Simulation summary

* a 4-atom Zn cluster on bare Si(100), with buckled dimers (p(2×2)), lowest form found, unreacted with the surface: PBEsol (remark: the same calculation in r2SCAN+rVV10 missed its lab check; may include a change of the surface itself) binding energy of one atom to the rest of the adsorbed cluster, relative to an isolated adatom (positive if bound) 0.24 eV
* a 5-atom Ni cluster on bare RuO2(110), lowest form found, unreacted with the surface: PBEsol (remark: the same calculation in r2SCAN+rVV10 missed its lab check; includes a change of the slab's own moment; the program warned about an electronic state; the slab's magnetism may be an artefact) binding energy of one atom to the rest of the adsorbed cluster, relative to an isolated adatom (positive if bound) 1.16 eV
* adsorbed Al 6-mer on clean rutile-type TiO2(110), putative global minimum, unreacted with the surface: r²SCAN+rVV10 (remark: this method missed its lab check; an atom lies within the surface; a much lower form counts as reacted only by a slightly stretched bond; includes the cost of raising sunken adatoms to the surface; includes a change of depth between the clusters; the intact adatom is only metastable; rests on an intact structure that is metastable against reacting with the surface; depends on the slab's thickness) binding energy of one atom to the rest of the adsorbed cluster, relative to an isolated adatom (positive if bound) -4.84 eV
* 4-atom Pd nanocluster on a single-layer 1T-PtSe2 nanosheet, putative global minimum, unreacted with the surface: r²SCAN+rVV10 (remark: this method missed its lab check; rests on an intact structure that is metastable against reacting with the surface) binding energy of one atom to the rest of the adsorbed cluster, relative to an isolated adatom (positive if bound) 0.51 eV, energy to split into supported clusters of 2 and 2 atoms 0.81 eV
* Mg cluster with 4 atoms on Ru(0001), putative global minimum, unreacted with the surface: RPBE (remark: the same calculation in r2SCAN+rVV10 missed its lab check; the program warned about an electronic state) binding energy of one atom to the rest of the adsorbed cluster, relative to an isolated adatom (positive if bound) -0.11 eV
* Mn_3 on hydroxylated m-HfO2(-111) (2.3 terminal and 2.3 bridging OH groups per nm²), putative global minimum, unreacted with the surface: r²SCAN+rVV10 (remark: this method missed its lab check; may include a change of the surface itself) binding energy of one atom to the rest of the adsorbed cluster, relative to an isolated adatom (positive if bound) 0.39 eV
* Mg_5 on hydroxylated α-Al2O3(0001) (15.3 bridging OH nm⁻²), putative global minimum, unreacted with the surface: rev-vdW-DF2 (remark: the same calculation in r2SCAN+rVV10 missed its lab check; may include a change of the surface itself) binding energy of one atom to the rest of the adsorbed cluster, relative to an isolated adatom (positive if bound) 0.35 eV